Within DFT (PBEsol), MgBe2HgTe4 (space group P-42m, No. 111) (remark: doubtful: the cell and its end members may not have kept one structure) is found to have an energy of mixing ΔE_mix (reference states: Be3HgTe4 and Mg3HgTe4, both in space group P-43m) of 15.72 meV per atom.